cubic CrPd$_3$H (Pm$\bar{3}$m)
functional: r²SCAN
electrons per atom (filled shells, Cr 3d): 4.8
band centre from the Fermi level (filled shells, Cr 3d): -1.64 eV
electrons per atom (filled shells, Pd 4d): 9.4
band centre from the Fermi level (filled shells, Pd 4d): -2.91 eV
electrons per atom (filled shells, H 1s): 1.0
band centre from the Fermi level (filled shells, H 1s): -7.86 eV

tetragonal SrRhZn (P4/nmm)
functional: r²SCAN
plasma frequency: 3.94 eV
rms Fermi velocity: 6.13 ×10⁵ m/s
resistivity times mean free path: 19.9 ×10⁻¹⁶ Ω m²
lowest plasma frequency: 3.18 eV
highest plasma frequency: 4.27 eV
resistivity times mean free path along best axis: 17.0 ×10⁻¹⁶ Ω m²

monoclinic Tl$_2$NiCl$_2$F$_2$ (C2/m)
functional: r2SCAN+U+rVV10
electrons per atom (filled shells, Cl 3p): 5.5
band centre from the valence band top (filled shells, Cl 3p): -2.10 eV
electrons per atom (filled shells, F 2p): 5.6
band centre from the valence band top (filled shells, F 2p): -3.39 eV

tetragonal Ag$_2$PdF$_4$ (I4/mmm)
functional: r²SCAN
hole mass (in the ab plane): 2.9 m_e
hole mass (along c): 6.6 m_e

monoclinic Ac$_3$Cu$_2$RuO$_9$ (C2/m)
functional: r2SCAN+U
states at the Fermi level: 0.051 per eV per atom

orthorhombic RbAgZnTe$_2$ (Cmme)
functional: r2SCAN+rVV10
energy above hull: 57 meV/atom
cohesive energy: 2.75 eV/atom
density: 5.25 g/cm³
formation energy with spin-orbit coupling: -0.607 eV/atom

rhombohedral Bi$_2$FeAlO$_6$ (R3)
functional: r2SCAN+U
electron mass (in the ab plane): 8.2 m_e
electron mass (along c): 9.7 m_e

rhombohedral Rh$_2$AuSi$_4$ (R$\bar{3}$m)
functional: r²SCAN
width of hyperbolic range: 0.00 eV
mean interband ε2 from 800 to 2500 nm: 22

tetragonal FrPuO$_4$ (P4/mmm)
functional: r²SCAN
distance to the next valence band of its spin: 0.20 eV

monoclinic Sc$_6$AsP$_2$S$_3$ (C2/m)
functional: r²SCAN
energy of formation: -1.93 eV/atom

tetragonal BaCu$_6$Sn$_2$ (P4/mmm)
functional: r²SCAN
reflectance (450 nm): 54 %
reflectance (550 nm): 64 %
reflectance (633 nm): 65 %
reflectance (650 nm): 64 %

MnPd9Cu2 (P4/mmm)
functional: r²SCAN
resistivity times mean free path along worst axis: 8.72 ×10⁻¹⁶ Ω m²
spin polarisation of current: 30 %

C11H15FN2O5 (C2)
functional: HSE06
computed least direct gap: 4.34 eV
computed band gap with spin-orbit coupling: 4.32 eV

trigonal ordered Cs$_{1.5}$K$_{0.5}$ZnCl$_4$ (P$\bar{3}$m1)
functional: r2SCAN+rVV10
field gradient Vzz (K): -1.30 ×10²¹ V/m²
field gradient's asymmetry (K): 0.00
quadrupole coupling size (K): 1.90 MHz
highest NQR line (K): 0.949 MHz
field gradient Vzz (Zn): -3.61 ×10²¹ V/m²
field gradient's asymmetry (Zn): 0.00

orthorhombic IrPtGe$_2$ (Pmn2$_1$)
functional: r²SCAN
states at Fermi level with spin-orbit coupling: 0.15 per eV per atom

NiCo2RhO6 (R3)
functional: r2SCAN+U
resistivity times mean free path along worst axis: 107 ×10⁻¹⁶ Ω m²
spin polarisation of current: 100 %